Calculated properties

Task: estimate the r2SCAN result for a film, in (10-10) orientation, of GeMn2 (~14 Å thick, outermost Mn replaced by Fe).
Answer: average DOS within approximately ±0.2 eV of the Fermi level 0.517 states/eV per atom, spin polarization P close to the Fermi level -16.34 % and maximum local spin moment 3.482 μB

Q: What does mBEEF give for the (11-20) surface plane of CGeSi3 (R-3m) (7.2 Å thin film)?
A: The average DOS within approximately ±0.2 eV of the Fermi level is 0.252 states/eV per atom.

Q: What does SG4 give for the (001) surface plane of CuLi2Sn2 (I41/amd) (9.6 Å thin film)?
A: The average DOS within approximately ±0.2 eV of the Fermi level is 0.521 states/eV per atom.

Task: estimate the HSE06 result for a (101) film of VCr4Al (about 8 Å thick, with W for the outermost Cr).
Answer: average DOS within approximately ±0.2 eV of the Fermi level 0.520 states/eV per atom

Task: estimate the HSE06 result for the (10-10) surface plane of Al3Ge2MnY3 (P-62m) (11.9 Å thin film) (remark: not the ground state).
Answer: average DOS within approximately ±0.2 eV of the Fermi level 0.338 states/eV per atom, spin polarization P close to the Fermi level -35.00 % and maximum local spin moment 3.757 μB

Q: What does LDA give for the (100) surface of Ni8SnAs2 (P-1) (12.3 Å film)?
A: The average DOS within approximately ±0.2 eV of the Fermi level is 0.710 states/eV per atom.

Q: What does optB86b-vdW give for MoRh4 (I4/m)?
A: The average DOS within approximately ±0.2 eV of the Fermi level is 1.187 states/eV per atom.

Task: estimate the HSE12s result for B4CaNb (P6/mmm).
Answer: average DOS within approximately ±0.2 eV of the Fermi level 0.302 states/eV per atom

Q: What does HSE06 give for the (001) surface plane of CeRuSn (C2/m) (9.6 Å thin film)?
A: The average DOS within approximately ±0.2 eV of the Fermi level is 0.407 states/eV per atom.

Task: estimate the N12 result for C4NbTa2W (R3m).
Answer: average DOS within approximately ±0.2 eV of the Fermi level 0.350 states/eV per atom

Q: What does HSE06 give for the (11-20) surface plane of Ga4MgSr (P-6m2) (6.6 Å thin film)?
A: The average DOS within approximately ±0.2 eV of the Fermi level is 0.395 states/eV per atom.

Q: What does HSE06 give for the (10-10) surface plane of Al2Pt3 (P63/mmc) (9.3 Å thin film)?
A: The average DOS within approximately ±0.2 eV of the Fermi level is 0.230 states/eV per atom.